Computed values

Calculations on Pb substituting for Ti (site 2 of 2) in Ti2NbVO8 (P1) (1 in 6) with DFT-LDA yield a total magnetization of the cell of 4 Bohr magnetons and a max. atomic spin moment m_s of 1.061 Bohr magnetons.
Calculations on Nb substituting for Ti in GeTiO4 (P-421m) (1 in 4) with AM05 (remark: doubtful: the moment doesn't fit the electron count, so bands are partly filled on this k-mesh) yield a total magnetization of the cell of 0.776 Bohr magnetons and a max. atomic spin moment m_s of 0.355 Bohr magnetons.
With rev-vdW-DF2, we obtain for As substituting for Te (site 2 of 3) in Cd5HgS3Te3 (P3m1) (1 in 9) (remark: doubtful) a total magnetization of the cell of 0.302 Bohr magnetons and a max. atomic spin moment m_s of 0.054 Bohr magnetons.
Calculations on Zn replacing Al (Zn(Al)) (site 4 of 4) in ordered AlSe0.75S0.25 (P3m1, trigonal) (1 in 16) with r²SCAN+D3(BJ) yield a total magnetization of the cell of 1 Bohr magnetons and a max. atomic spin moment m_s of 0.068 Bohr magnetons.
Calculations on a neutral Mg vacancy in MgO (Fm-3m) (54-atom cell) with rVV10 yield a total magnetization of the cell of 1.996 Bohr magnetons and a max. atomic spin moment m_s of 0.170 Bohr magnetons.
Calculations on neutral Sb on the Ga site (Sb(Ga)) (site 3 of 4) in ordered Ga0.8Al0.2Sb (Cm, monoclinic) (30-atom cell) with DFT (PBE) (remark: doubtful) yield a total magnetization of the cell of 0.445 Bohr magnetons and a max. atomic spin moment m_s of 0.042 Bohr magnetons.
Calculations on Pb replacing Bi (Pb(Bi)) (6-fold site) in LaBi2FeO6 (R3, rhombohedral) (1 in 8) with r²SCAN+rVV10 yield a total magnetization of the cell of 19 Bohr magnetons and a max. atomic spin moment m_s of 4.089 Bohr magnetons.
With mBJ, we obtain for Pb substituting for Y in ScYAlN3 (P3m1) (1 in 4) (remark: doubtful) a total magnetization of the cell of 0.000 Bohr magnetons and a max. atomic spin moment m_s of 0.000 Bohr magnetons.
Calculations on a neutral W-site vacancy (V(W)) (site 1 of 2) in NaLaW2O8 (C2, monoclinic) (24-atom cell) with MS2 yield a total magnetization of the cell of 2 Bohr magnetons and a max. atomic spin moment m_s of 0.429 Bohr magnetons.
With DFT (PBEsol), we obtain for Ga replacing Ti (Ga(Ti)) in ordered Hf0.5Ti0.5O2 (I-4m2, tetragonal) (under -1.6% of biaxial strain in the (001) plane, 1 in 5) a total magnetization of the cell of 1 Bohr magnetons and a max. atomic spin moment m_s of 0.083 Bohr magnetons.
With PBEsol+D3, we obtain for Bi substituting for Se in Mg2HgS2Se (P3m1) (1 in 4) (remark: doubtful: the moment doesn't fit the electron count, so bands are partly filled on this k-mesh) a total magnetization of the cell of 0.540 Bohr magnetons and a max. atomic spin moment m_s of 0.093 Bohr magnetons.
With DFT (PBE), we obtain for a neutral Al-site vacancy (V(Al)) in ordered Ga1.5Al0.5O3 (R3, rhombohedral) (40-atom cell) a total magnetization of the cell of 3 Bohr magnetons and a max. atomic spin moment m_s of 0.339 Bohr magnetons.
Calculations on Zn replacing Al (Zn(Al)) in AlN (12.5% Zn) with DFT (PBEsol) yield a total magnetization of the cell of 0.977 Bohr magnetons and a max. atomic spin moment m_s of 0.109 Bohr magnetons.
Calculations on Bi replacing Ge (Bi(Ge)) in Ge3N4 (I-43d, cubic) (16.7% Bi) with DFT-LDA (remark: doubtful) yield a total magnetization of the cell of 0.330 Bohr magnetons and a max. atomic spin moment m_s of 0.063 Bohr magnetons.
With LAK, we obtain for Ga replacing Si (Ga(Si)) (site 1 of 2) in α-Si3N4 (P31c, trigonal) (1 in 12) (remark: doubtful: the moment doesn't fit the electron count, so bands are partly filled on this k-mesh) a total magnetization of the cell of 0.500 Bohr magnetons and a max. atomic spin moment m_s of 0.127 Bohr magnetons.
Calculations on a neutral H interstitial (H(i)) in ordered W0.75Mo0.25O3 (P4, tetragonal) (32-atom cell) with DFT (PBEsol) yield a total magnetization of the cell of 0.999 Bohr magnetons and a max. atomic spin moment m_s of 0.351 Bohr magnetons.
With r²SCAN+rVV10, we obtain for F replacing O (F(O)) (site 2 of 3) in MnAlO3 (P-1, triclinic) (1 in 18) a total magnetization of the cell of 1 Bohr magnetons and a max. atomic spin moment m_s of 3.947 Bohr magnetons.
With DFT (PBE), we obtain for Si replacing Sb (Si(Sb)) in ordered GaP0.5As0.25Sb0.25 (R3m, rhombohedral) (1 in 4) (remark: doubtful: the moment doesn't fit the electron count, so bands are partly filled on this k-mesh) a total magnetization of the cell of 0.555 Bohr magnetons and a max. atomic spin moment m_s of 0.042 Bohr magnetons.
Calculations on S substituting for Cl in matlockite-type BaFCl (P4/nmm) (1 in 8) with DFT (PBEsol) yield a total magnetization of the cell of 0.997 Bohr magnetons and a max. atomic spin moment m_s of 0.486 Bohr magnetons.
Calculations on a neutral Zr vacancy in HfZr2TiO8 (I-42m) (24-atom cell) with DFT (PBEsol) (remark: doubtful) yield a total magnetization of the cell of 2 Bohr magnetons and a max. atomic spin moment m_s of 0.584 Bohr magnetons.
With RPBE, we obtain for a neutral Cl-site vacancy (V(Cl)) in LiCl (R-3m, rhombohedral) (under +1% of biaxial strain in the (111) plane, 32-atom cell) a total magnetization of the cell of 1 Bohr magnetons and a max. atomic spin moment m_s of 0.013 Bohr magnetons.
Calculations on Pb replacing Li (Pb(Li)) in CsLiMoO4 (F-43m, cubic) (1 in 4) with revPBE (remark: doubtful) yield a total magnetization of the cell of 0.958 Bohr magnetons.
With r²SCAN+rVV10, we obtain for Fe substituting for Ga (site 2 of 2) in In3Ga2AlN6 (P3m1) (1 in 6) a total magnetization of the cell of 5 Bohr magnetons and a max. atomic spin moment m_s of 3.592 Bohr magnetons.
Calculations on Al substituting for Ge (site 1 of 2) in GeSi2N4 (Pm) (1 in 4) with DFT (PBEsol) (remark: doubtful: the moment doesn't fit the electron count, so bands are partly filled on this k-mesh) yield a total magnetization of the cell of 0.734 Bohr magnetons and a max. atomic spin moment m_s of 0.118 Bohr magnetons.
Calculations on Cd substituting for In in InF3 (R-3c) (1 in 8) with DFT (PBEsol) (remark: doubtful) yield a total magnetization of the cell of 1 Bohr magnetons and a max. atomic spin moment m_s of 0.129 Bohr magnetons.
With r2SCAN meta-GGA, we obtain for B substituting for Si (site 2 of 2) in HfZrSi2O8 (I-4m2) (1 in 8) a total magnetization of the cell of 1 Bohr magnetons and a max. atomic spin moment m_s of 0.164 Bohr magnetons.
With vdW-DF-C09, we obtain for Fe substituting for Mo in WMoTe4 (P-6m2) (1 in 4) a total magnetization of the cell of 2 Bohr magnetons and a max. atomic spin moment m_s of 2.074 Bohr magnetons.
With DFT-LDA, we obtain for Hg replacing In (Hg(In)) in MgInAlO4 (Imma, orthorhombic) (1 in 4) a total magnetization of the cell of 1 Bohr magnetons and a max. atomic spin moment m_s of 0.165 Bohr magnetons.
Calculations on a neutral Al-site vacancy (V(Al)) in ScBi2AlO6 (R3, rhombohedral) (40-atom cell) with r2SCAN meta-GGA (remark: doubtful) yield a total magnetization of the cell of 0.973 Bohr magnetons.
With DFT (PBE), we obtain for La replacing Fe (La(Fe)) in rhombohedral BiFeO3 (1 in 6) a total magnetization of the cell of 5 Bohr magnetons and a max. atomic spin moment m_s of 3.828 Bohr magnetons.
Calculations on a neutral Sb-site vacancy (V(Sb)) (site 2 of 2) in a sheet of GeSb2Te4 (28-atom cell) with DFT (PBEsol) (remark: doubtful: the moment doesn't fit the electron count, so bands are partly filled on this k-mesh) yield a total magnetization of the cell of 0.775 Bohr magnetons and a max. atomic spin moment m_s of 0.109 Bohr magnetons.
Calculations on a neutral In-site vacancy (V(In)) (next to 1 In and 3 Se) in ordered In0.75Ga0.25Se0.5S0.5 (P3m1, trigonal) (32-atom cell) with PBE+D3(BJ) (remark: doubtful) yield a total magnetization of the cell of 0.498 Bohr magnetons and a max. atomic spin moment m_s of 0.032 Bohr magnetons.